Calculations on RbLiSe (No. 129) (+1.2% uniaxial deformation along [100]) with rev-vdW-DF2 (remark: without LO-TO splitting) yield a highest zone-center phonon frequency of 365 cm⁻¹.
With GFN1-xTB (tight binding), we obtain for Al4GaP5 (No. 82) (remark: without LO-TO splitting) a highest zone-center phonon frequency of 386 cm⁻¹.
Calculations on Nb3WAl2B2 (P3m1) with PET-OMat-S (machine-learned potential) (remark: without LO-TO splitting) yield a highest zone-center phonon frequency of 660 cm⁻¹.
With DFT-r2SCAN, we obtain for VFe2Al (No. 123) (remark: without LO-TO splitting) a highest zone-center phonon frequency of 431 cm⁻¹.
Calculations on CsRbHg4As2 (No. 25) with SG4 (remark: without LO-TO splitting) yield a highest zone-center phonon frequency of 131 cm⁻¹.
Calculations on Cu2HgSiSe4 (No. 121) with WC (remark: without LO-TO splitting) yield a highest zone-center phonon frequency of 400 cm⁻¹.
Calculations on MnRhPd6 (No. 69) with MACE-MPA-0 (machine-learned potential) (remark: without LO-TO splitting) yield a highest zone-center phonon frequency of 195 cm⁻¹.
With SevenNet-0 (machine-learned potential), we obtain for Ni4CoAl5 (No. 123) (remark: without LO-TO splitting) a highest zone-center phonon frequency of 313 cm⁻¹.
Calculations on BaZn3Si (No. 129) with DFT-PBEsol (remark: without LO-TO splitting) yield a highest zone-center phonon frequency of 278 cm⁻¹.
Calculations on FeCo2B4 (No. 71) with PET-OMat-S (machine-learned potential) (remark: without LO-TO splitting) yield a highest zone-center phonon frequency of 907 cm⁻¹.
With PET-OMAD-S (machine-learned potential), we obtain for MgAgCl3 (No. 148) (remark: without LO-TO splitting) a highest zone-center phonon frequency of 290 cm⁻¹.
Calculations on Li3LaAg4 (No. 166) with PET-OMAD-S (machine-learned potential) (remark: without LO-TO splitting) yield a highest zone-center phonon frequency of 427 cm⁻¹.
With PET-OMat-S (machine-learned potential), we obtain for GdSbO4 (No. 13) (remark: without LO-TO splitting) a highest zone-center phonon frequency of 698 cm⁻¹.
Calculations on LaOs2Zn2C (No. 123) with DFT-PBEsol (remark: doubtful: two programs disagree under PBEsol; without LO-TO splitting) yield a highest zone-center phonon frequency of 558 cm⁻¹.
With DFT-PBEsol, we obtain for rock salt tantalum(IV) carbide (-0.8% (001) biaxial strain) (remark: without LO-TO splitting) a highest zone-center phonon frequency of 588 cm⁻¹.
Calculations on InNiSb (F-43m) with SevenNet-0 (machine-learned potential) (remark: without LO-TO splitting) yield a highest zone-center phonon frequency of 132 cm⁻¹.
With PET-OMAD-S (machine-learned potential), we obtain for Ge3SiC2 (No. 44) (remark: without LO-TO splitting) a highest zone-center phonon frequency of 772 cm⁻¹.
Calculations on TiFe2Ga (No. 123) with MACE-MPA-0 (machine-learned potential) (remark: without LO-TO splitting) yield a highest zone-center phonon frequency of 269 cm⁻¹.
Calculations on chromium monocarbide (No. 225) (-3% equibiaxial strain in (001), other strain components zero) with DFT-PBEsol (remark: without LO-TO splitting) yield a highest zone-center phonon frequency of 592 cm⁻¹.
Calculations on La2PdNiPb2 (No. 187) with DFT-HSE06 (remark: without LO-TO splitting) yield a highest zone-center phonon frequency of 156 cm⁻¹.
With SevenNet-0 (machine-learned potential), we obtain for VAu5Ag2 (No. 139) (remark: without LO-TO splitting) a highest zone-center phonon frequency of 125 cm⁻¹.
Calculations on InGa3Al2N6 (No. 21) with PET-OMAD-S (machine-learned potential) (remark: without LO-TO splitting) yield a highest zone-center phonon frequency of 702 cm⁻¹.
With PET-OMat-S (machine-learned potential), we obtain for MgBe4SSe4 (R3m) (remark: without LO-TO splitting) a highest zone-center phonon frequency of 601 cm⁻¹.
With EAM (force field), we obtain for FeCoNi14 (Amm2) (remark: without LO-TO splitting) a highest zone-center phonon frequency of 319 cm⁻¹.